DFT results

formula  system  theory  result
gaseous CaBr  name: calcium monobromide  ωB97X-D3(BJ)  Hirshfeld charge of the calcium atom 0.41 e; Hirshfeld charge of the bromine atom -0.41 e; Hirshfeld Nα − Nβ for the Ca atom 0.97; Hirshfeld Nα − Nβ for the Br atom 0.03
gaseous CaF2  name: calcium difluoride  ωB97X-D3(BJ)  Hirshfeld charge of the calcium atom 0.99 e; net charge on each F atom from Hirshfeld population analysis -0.49 e
gaseous CaH⁻  singlet, anion of: calcium monohydride  ωB97X-D3(BJ)  Hirshfeld charge of the calcium atom -0.61 e; Hirshfeld charge of the hydrogen atom -0.39 e
gaseous CaMe2  name: dimethylcalcium  ωB97X-D3(BJ)  Hirshfeld charge of the calcium atom 0.89 e; charge per CH3 ligand (Hirshfeld) -0.45 e
gaseous CaCl2⁻  doublet, anion of: calcium dichloride  ωB97X-D3(BJ)  Hirshfeld charge of the calcium atom 0.03 e; net charge on each Cl atom from Hirshfeld population analysis -0.51 e; Hirshfeld Nα − Nβ for the Ca atom 0.96; Hirshfeld atomic spin population of each Cl 0.02
gaseous CaBr2⁺  doublet, cation of: calcium dibromide  ωB97X-D3(BJ)  Hirshfeld charge of the calcium atom 1.09 e; net charge on each Br atom from Hirshfeld population analysis -0.04 e; Hirshfeld Nα − Nβ for the Ca atom 0.01; Hirshfeld atomic spin population of each Br 0.49
gaseous CaH2⁺  doublet, rearranged, cation of: calcium dihydride  ωB97X-D3(BJ)  Hirshfeld charge of the calcium atom 0.90 e; net charge on each H atom from Hirshfeld population analysis 0.05 e; Hirshfeld Nα − Nβ for the Ca atom 0.97; Hirshfeld atomic spin population of each H 0.01